Computed values

crystal, case, functional, remark, result
a-In–Ga–Zn–O with cation ratio In:Ga:Zn = 3:1:2, "O atom (bonded to 3 In and 1 Ga; to 1 In, 1 Ga and 1 Zn without the defect; 3.98 Å from the defect) at interstitial H (charge -1; as H on metal; nearest metals Zn at 1.7 Å, In at 1.9 Å, Ga at 2.4 Å, Zn at 3.2 Å and In at 3.3 Å)", LAK on r²SCAN geometries, such values missed their lab check; a learned potential made the glass; usually not the lowest form at this charge, ¹⁷O quadrupolar coupling constant C_Q 1.99 MHz
amorphous In-Ga-Zn oxide (In:Ga:Zn = 4:1:1), "O atom (bonded to 3 In and 1 Zn at 1.89 to 2.21 Å), defect-free, quenched sample 3", HSE06 on r²SCAN geometries, "such values missed their lab check; a learned potential made the glass; the sign means little, as η is near 1", ¹⁷O quadrupolar coupling constant C_Q -2.32 MHz
amorphous Ga2O3, "O atom (bonded to 4 Ga; 3.22 Å from the defect) at an O vacancy (charge 0; the missing O was bonded to 3 Ga; nearest metals Ga at 1.6 Å, Ga at 1.6 Å, Ga at 1.9 Å, Ga at 3.4 Å and Ga at 3.5 Å)", r2SCAN, such values missed their lab check; a learned potential made the glass, ¹⁷O quadrupolar coupling constant C_Q 2.23 MHz; ηQ 0.46
amorphous In-Ga-O with In:Ga = 1:2, "O atom (bonded to 3 Ga; 2.22 Å from the defect) at an O vacancy (charge +2; the missing O was bonded to 4 Ga; nearest metals Ga at 2.1 Å, Ga at 2.1 Å, Ga at 2.1 Å, Ga at 2.2 Å and Ga at 3.3 Å)", r2SCAN, such values missed their lab check; a learned potential made the glass, ¹⁷O quadrupolar coupling constant C_Q 5.65 MHz; ηQ 0.40
non-crystalline InGaZnO4 formed by cooling at 270 kelvin per picosecond, "O atom (bonded to 1 In, 2 Ga and 1 Zn at 1.91 to 2.42 Å), melt-quench model no. 7, without defects", r2SCAN, such values missed their lab check; a learned potential made the glass, ¹⁷O quadrupolar coupling constant C_Q -2.59 MHz; ηQ 0.79
a-In–Ga–Zn–O with cation ratio In:Ga:Zn = 2:3:1, "O atom (bonded to 1 In, 1 Ga and 2 Zn; 2.56 Å from the defect) at an O vacancy (charge 0; the missing O was bonded to 1 In and 2 Ga; nearest metals Ga at 1.4 Å, Ga at 1.7 Å, In at 2.3 Å, Ga at 3.5 Å and Zn at 3.6 Å)", HSE06 on r²SCAN geometries, such values missed their lab check; a learned potential made the glass, ¹⁷O quadrupolar coupling constant C_Q 3.35 MHz
In2O3 (amorphous), "O atom (bonded to 4 In at 2.14 to 2.32 Å), melt-quench model no. 3, without defects", HSE06 on r²SCAN geometries, such values missed their lab check; a learned potential made the glass, ¹⁷O quadrupolar coupling constant C_Q -2.16 MHz
a-In–Ga–Zn–O with cation ratio In:Ga:Zn = 10:1:1, "O atom (bonded to 3 In at 2.05 to 2.08 Å), melt-quench model no. 4, without defects", HSE06 on r²SCAN geometries, such values missed their lab check; a learned potential made the glass, ¹⁷O quadrupolar coupling constant C_Q 5.31 MHz
a-In–Ga–Zn–O with cation ratio In:Ga:Zn = 5:1:6, "O atom (bonded to 1 In and 3 Zn; 3.26 Å from the defect) at an O vacancy (charge +2; the missing O was bonded to 1 In and 3 Zn; nearest metals Zn at 2.0 Å, In at 2.3 Å, Zn at 2.4 Å, Zn at 2.5 Å and In at 3.6 Å)", r2SCAN, such values missed their lab check; a learned potential made the glass, ¹⁷O quadrupolar coupling constant C_Q 2.48 MHz; ηQ 0.30
amorphous In-Zn-O with In:Zn = 1:3, "O atom (bonded to 1 In and 3 Zn; 2.87 Å from the defect) at interstitial H (charge -1; as H on metal; nearest metals Zn at 1.6 Å, Zn at 1.8 Å, Zn at 1.8 Å, Zn at 2.5 Å and Zn at 3.3 Å)", HSE06 on r²SCAN geometries, such values missed their lab check; a learned potential made the glass; usually not the lowest form at this charge, ¹⁷O quadrupolar coupling constant C_Q 3.35 MHz
a-In–Ga–Zn–O with cation ratio In:Ga:Zn = 1:3:2, "O atom (bonded to 2 Ga and 1 Zn at 1.82 to 2.13 Å), melt-quench model no. 1, without defects", r2SCAN, such values missed their lab check; a learned potential made the glass, ¹⁷O quadrupolar coupling constant C_Q 4.83 MHz; ηQ 0.70
amorphous In-Zn-O with In:Zn = 1:1, "O atom (bonded to 3 In and 1 Zn; 1.57 Å from the defect) at interstitial H (charge +1; as a hydroxyl; nearest metals Zn at 2.4 Å, Zn at 2.6 Å, In at 2.6 Å, In at 2.8 Å and In at 3.0 Å)", LAK on r²SCAN geometries, such values missed their lab check; a learned potential made the glass, ¹⁷O quadrupolar coupling constant C_Q 2.42 MHz
amorphous In-Ga-O with In:Ga = 1:1, "O atom (bonded to 3 In at 2.06 to 2.19 Å), melt-quench model no. 1, without defects", HSE06 on r²SCAN geometries, such values missed their lab check; a learned potential made the glass, ¹⁷O quadrupolar coupling constant C_Q 5.12 MHz
a-In–Ga–Zn–O with cation ratio In:Ga:Zn = 2:1:1, "O atom (bonded to 2 In and 1 Ga; 2.68 Å from the defect) at interstitial H (charge -1; as a hydroxyl; nearest metals In at 2.5 Å, Zn at 2.5 Å, In at 2.6 Å, In at 2.6 Å and Zn at 2.7 Å)", r2SCAN, "such values missed their lab check; a learned potential made the glass; metals trap two of the electrons, and in HSE06 such forms are almost never as stable as charge +1", ¹⁷O quadrupolar coupling constant C_Q 5.63 MHz; ηQ 0.84
a-In–Ga–Zn–O with cation ratio In:Ga:Zn = 1:1:2, "O atom (bonded to 1 In, 2 Ga and 1 Zn at 1.89 to 2.44 Å), melt-quench model no. 4, without defects", LAK on r²SCAN geometries, such values missed their lab check; a learned potential made the glass, ¹⁷O quadrupolar coupling constant C_Q 4.93 MHz
a-In–Ga–Zn–O with cation ratio In:Ga:Zn = 5:1:3, "O atom (bonded to 4 In; 3.89 Å from the defect) at an O vacancy holding one H (charge +1; as H on metal; the missing O was bonded to 3 In and 1 Zn; nearest metals In at 2.0 Å, In at 2.2 Å, Zn at 2.2 Å, In at 2.7 Å and In at 3.5 Å)", HSE06 on r²SCAN geometries, such values missed their lab check; a learned potential made the glass, ¹⁷O quadrupolar coupling constant C_Q 1.08 MHz
a-In–Ga–Zn–O with cation ratio In:Ga:Zn = 1:2:1, "O atom (bonded to 1 In, 1 Ga and 1 Zn; 3.60 Å from the defect) at an O vacancy holding two H (charge 0; as two H on metals; the missing O was bonded to 1 In, 2 Ga and 1 Zn; nearest metals Zn at 1.9 Å, Ga at 2.0 Å, In at 2.2 Å, Ga at 3.0 Å and Ga at 3.2 Å)", LAK on r²SCAN geometries, such values missed their lab check; a learned potential made the glass; includes a lasting rearrangement of the glass, ¹⁷O quadrupolar coupling constant C_Q 5.44 MHz
amorphous In-Ga-O with In:Ga = 2:1, "O atom (bonded to 2 In and 1 Ga; 3.77 Å from the defect) at an O vacancy holding one H (charge +1; as H on metal; the missing O was bonded to 2 In and 1 Ga; nearest metals Ga at 1.9 Å, In at 2.0 Å, In at 2.1 Å, Ga at 3.4 Å and In at 3.6 Å)", HSE06 on r²SCAN geometries, such values missed their lab check; a learned potential made the glass, ¹⁷O quadrupolar coupling constant C_Q 5.92 MHz
a-In–Ga–Zn–O with cation ratio In:Ga:Zn = 4:2:3, "O atom (bonded to 1 In, 2 Ga and 1 Zn; 2.37 Å from the defect) at interstitial H (charge -1; as a hydroxyl; nearest metals Ga at 2.4 Å, Zn at 2.5 Å, Ga at 2.8 Å, Ga at 2.9 Å and In at 3.0 Å)", LAK on r²SCAN geometries, "such values missed their lab check; a learned potential made the glass; it may ionize in a larger cell; metals trap two of the electrons, and in HSE06 such forms are almost never as stable as charge +1; includes a lasting rearrangement of the glass", ¹⁷O quadrupolar coupling constant C_Q -3.36 MHz
a-In–Ga–Zn–O with cation ratio In:Ga:Zn = 3:1:1, "O atom (bonded to 1 In, 1 Ga and 2 Zn; 3.30 Å from the defect) at interstitial H (charge +1; as a hydroxyl; nearest metals In at 2.6 Å, Zn at 2.7 Å, In at 2.7 Å, Ga at 2.7 Å and In at 2.8 Å)", HSE06 on r²SCAN geometries, such values missed their lab check; a learned potential made the glass, ¹⁷O quadrupolar coupling constant C_Q 1.60 MHz
a-In–Ga–Zn–O with cation ratio In:Ga:Zn = 2:1:2, "O atom (bonded to 2 In and 2 Zn; 3.27 Å from the defect) at interstitial H (charge -1; as a hydroxyl; nearest metals Zn at 2.4 Å, In at 2.5 Å, Zn at 2.7 Å, Zn at 2.7 Å and In at 2.9 Å)", r2SCAN, "such values missed their lab check; a learned potential made the glass; metals trap two of the electrons, and in HSE06 such forms are almost never as stable as charge +1; includes a lasting rearrangement of the glass", ¹⁷O quadrupolar coupling constant C_Q 1.43 MHz; ηQ 0.20
a-In–Ga–Zn–O with cation ratio In:Ga:Zn = 3:2:1, "O atom (bonded to 3 In and 1 Ga; 3.09 Å from the defect) at an O vacancy (charge 0; the missing O was bonded to 2 In and 2 Ga; nearest metals In at 1.9 Å, Ga at 2.2 Å, In at 2.3 Å, Ga at 2.4 Å and In at 2.9 Å)", HSE06 on r²SCAN geometries, such values missed their lab check; a learned potential made the glass, ¹⁷O quadrupolar coupling constant C_Q 2.35 MHz
a-In–Ga–Zn–O with cation ratio In:Ga:Zn = 1:3:6, "O atom (bonded to 1 In, 1 Ga and 2 Zn at 1.91 to 2.20 Å), melt-quench model no. 1, without defects", r2SCAN, such values missed their lab check; a learned potential made the glass, ¹⁷O quadrupolar coupling constant C_Q 1.84 MHz; ηQ 0.22
amorphous In-Zn-O with In:Zn = 1:2, "O atom (neighbours In at 2.07 Å (which has 5 O), In at 2.16 Å (6 O), In at 2.19 Å (5 O), In at 2.24 Å (5 O); 2.63 Å from the defect) at interstitial H (charge -1; as H on metal; nearest metals In at 1.9 Å, In at 1.9 Å, In at 3.1 Å, Zn at 3.1 Å and Zn at 3.2 Å)", HSE06 on r²SCAN geometries, "such values missed their lab check; a learned potential made the glass; usually not the lowest form at this charge; the sign means little, as η is near 1", ¹⁷O quadrupolar coupling constant C_Q 2.71 MHz; ηQ 0.98